Calculated properties

RPBE//rev-vdW-DF2 predicts that the N(CH3)2* → CH3NCH2* + H* step on the Al-terminated γ-TiAl(110) slab has an Ea from the adsorbed reactant of 1.42 eV.
optB88-vdW//rev-vdW-DF2 predicts that the reaction Co(PF3)4* → Co(PF3)3* + PF3* on Co/Si-terminated CoSi(100) (remark: the same calculation in rev-vdW-DF2 missed its lab check; the path may rise further; only an estimate, as no saddle converged) has an Ea from the adsorbed reactant of 0.28 eV.
RPBE//rev-vdW-DF2 predicts that CH3C(CH3)O* → CH3CCH3* + O* on the Al-terminated Al3Ti(110) surface has an Ea from the adsorbed reactant of 0.19 eV and an ETS relative to the gas-phase reactant of 0.10 eV.
RPBE//rev-vdW-DF2 predicts that CH3N(C)CHC* → CH3NC* + CHC* on Al/Co-terminated CoAl(110) (remark: the program warned about an electronic state; a much lower path may exist) has an Ea from the adsorbed reactant of 1.49 eV.
rev-vdW-DF2 predicts that the reaction H2* → 2 H* on Al-terminated RuAl(100) precovered with 7.4 Al per nm² (simulation cell of 1.07 nm² in the surface plane) (remark: this method missed its lab check on clean surfaces' barriers; a stray imaginary mode, so a lower structure may lie near) has an Ea from the adsorbed reactant of 0.77 eV.
optB88-vdW//rev-vdW-DF2 gives CHCHC(O)CHCCHC* dissociation to CCHC(O)CHCCHC* + H* at the (0001) surface of ruthenium (remark: the same calculation in rev-vdW-DF2 missed its lab check) an Ea from the adsorbed reactant of 0.29 eV.
RPBE//rev-vdW-DF2 predicts that the reaction CH3CH(CH3)NCCH2* → CH3C(CH3)NCCH2* + H* on Ni/Si-terminated NiSi(111) has an Ea from the adsorbed reactant of 1.06 eV and an ETS relative to the gas-phase reactant of -0.23 eV.
RPBE//rev-vdW-DF2 predicts that AlFI2* → AlI2* + F* on the Al-terminated Al3Ta(110) surface has an Ea from the adsorbed reactant of 0.66 eV and an ETS relative to the gas-phase reactant of -1.07 eV.
rev-vdW-DF2 gives CH2C(CH)O* dissociation into CHCO* and CH2* on Cu(111) (remark: this method missed its lab check) an Ea from the adsorbed reactant of 0.97 eV.
r2SCAN+rVV10//rev-vdW-DF2 gives the reaction AlH2(hfac)* → AlH(hfac)* + H* on Al-terminated θ-CuAl2(001) (hfac: hexafluoroacetylacetonate) (remark: the same calculation in rev-vdW-DF2 missed its lab check) an Ea from the adsorbed reactant of 0.34 eV and an ETS relative to the gas-phase reactant of -2.69 eV.
optB88-vdW//rev-vdW-DF2 predicts that the elementary step SiHI* + * → SiI* + H* on C54-TiSi2(111) with Si termination (remark: the same calculation in rev-vdW-DF2 missed its lab check) has an Ea from the adsorbed reactant of 0.57 eV.
optB88-vdW//rev-vdW-DF2 gives decomposition of adsorbed COH to adsorbed OH and adsorbed atomic carbon on the Ir(211) surface (remark: the same calculation in rev-vdW-DF2 missed its lab check) an Ea from the adsorbed reactant of 1.37 eV.
r2SCAN+rVV10//rev-vdW-DF2 gives the reaction Al(CH3)Cl2* → Al(CH3)Cl* + Cl* on Rh(211) (remark: the same calculation in rev-vdW-DF2 missed its lab check; the slab's lower magnetic state isn't used) an Ea from the adsorbed reactant of 0.05 eV and an ETS relative to the gas-phase reactant of -3.25 eV.
optB88-vdW//rev-vdW-DF2 predicts that the CH3C(C)C(CH2)CH3_ads → CH3C(C)C(CH)CH3_ads + H_ads step on the Ru/Si-terminated surface of CsCl-type RuSi(110) (remark: the same calculation in rev-vdW-DF2 missed its lab check) has an Ea from the adsorbed reactant of 0.86 eV.
r2SCAN+rVV10//rev-vdW-DF2 gives SiF3CH3* → SiF2CH3* + F* on the Si-terminated CoSi2(111) surface (remark: the same calculation in rev-vdW-DF2 missed its lab check) an Ea from the adsorbed reactant of 1.12 eV and an ETS relative to the gas-phase reactant of 0.82 eV.
rev-vdW-DF2 gives SiH2OH* dissociation into SiH2* and OH* on Mo(321) (remark: this method missed its lab check) an Ea from the adsorbed reactant of 0.39 eV.
r2SCAN+rVV10//rev-vdW-DF2 gives the reaction TaH3(Cp)* → TaH2(Cp)* + H* on N-terminated ε-TaN(10-11) (remark: the same calculation in rev-vdW-DF2 missed its lab check) an Ea from the adsorbed reactant of 0.66 eV.
optB88-vdW//rev-vdW-DF2 predicts that SiCl2_ad → SiCl_ad + Cl_ad on δ-Ni2Si (100) (Ni-terminated, axes b < a < c) (remark: the same calculation in rev-vdW-DF2 missed its lab check) has an Ea from the adsorbed reactant of 0.09 eV and an ETS relative to the gas-phase reactant of -2.47 eV.
r2SCAN+rVV10//rev-vdW-DF2 predicts that the surface reaction CpH(ads) → Cp(ads) + H(ads) on RhAl(110) with Al/Rh termination (remark: the same calculation in rev-vdW-DF2 missed its lab check) has an Ea from the adsorbed reactant of 0.95 eV and an ETS relative to the gas-phase reactant of -0.98 eV.
r2SCAN+rVV10//rev-vdW-DF2 gives the reaction CH2C* → CHC* + H* on Si-terminated TiSi(210) (axes b < c < a) (remark: the same calculation in rev-vdW-DF2 missed its lab check) an Ea from the adsorbed reactant of 1.06 eV.
r2SCAN+rVV10//rev-vdW-DF2 predicts that the reaction Nb(Cp)* → Nb* + (Cp)* on Si-terminated NbSi2(10-12) (remark: the same calculation in rev-vdW-DF2 missed its lab check; a much lower path may exist; DFT didn't follow the whole path) has an Ea from the adsorbed reactant of 3.33 eV.
optB88-vdW//rev-vdW-DF2 predicts that the reaction Hf(N(CH3)2)2* → Hf(N(CH3)2)* + N(CH3)2* on Si-terminated HfSi(210) (axes b < c < a) (remark: the same calculation in rev-vdW-DF2 missed its lab check; the saddle has no imaginary mode on a rigid slab) has an Ea from the adsorbed reactant of 1.43 eV.
RPBE//rev-vdW-DF2 predicts that the reaction CH2CC* → CHCC* + H* on Al/Sc-terminated Al3Sc(111) has an Ea from the adsorbed reactant of 0.61 eV.
rev-vdW-DF2 predicts that the reaction MoN* → Mo* + N* on Mo/N-terminated β-Mo2N(001) (remark: this method missed its lab check; the saddle has no imaginary mode on a rigid slab; the barrier may be too low, as DFT didn't follow the whole path) has an Ea from the adsorbed reactant of 1.04 eV.
rev-vdW-DF2 predicts that the reaction SiHI* → SiI* + H* on Si-terminated MnP-type RhSi(011) (axes b < a < c) (remark: this method missed its lab check) has an Ea from the adsorbed reactant of 0.30 eV.
r2SCAN+rVV10//rev-vdW-DF2 predicts that the reaction W(CH3)5* → W(CH3)4* + CH3* on Si-terminated tetragonal WSi2(112) (remark: the same calculation in rev-vdW-DF2 missed its lab check; further bonds break past the saddle; the top lies below the separated reactants or products) has an Ea from the adsorbed reactant of -0.11 eV.
optB88-vdW//rev-vdW-DF2 predicts that the surface reaction AlH2I_ads → AlHI_ads + H_ads on IrAl(110), Al/Ir termination (remark: the same calculation in rev-vdW-DF2 missed its lab check; a bond is so stretched that an adsorbate may be little more than its pieces) has an Ea from the adsorbed reactant of 0.11 eV.
rev-vdW-DF2 gives the conversion of adsorbed Ti(NH2)F3 to adsorbed Ti(HF)(NH)F2 on the N/Ti-terminated TiN(100) surface (remark: this method missed its lab check) an Ea from the adsorbed reactant of 2.78 eV.
RPBE//rev-vdW-DF2 gives the reaction CHC* → CH* + C* on Si-terminated PtSi(011) (axes b < a < c) (remark: the surface itself rearranges; only an estimate, as no saddle converged) an Ea from the adsorbed reactant of 2.90 eV.
RPBE//rev-vdW-DF2 predicts that the reaction Hf(NH3)CpCl2* → Hf(NH3)CpCl* + Cl* on Hf/N-terminated HfN(100) (remark: the program warned about an electronic state) has an Ea from the adsorbed reactant of 0.36 eV.
r2SCAN+rVV10//rev-vdW-DF2 gives the reaction MoH2* → MoH* + H* on Si-terminated tetragonal MoSi2(112) (remark: the same calculation in rev-vdW-DF2 missed its lab check; the barrier may be too low, as DFT didn't follow the whole path) an Ea from the adsorbed reactant of 0.71 eV.
rev-vdW-DF2 predicts that BH2Cl* dissociation to BH2* + Cl* at the (0001) surface of cobalt (remark: this method missed its lab check) has an Ea from the adsorbed reactant of 0.24 eV and an ETS relative to the gas-phase reactant of -1.78 eV.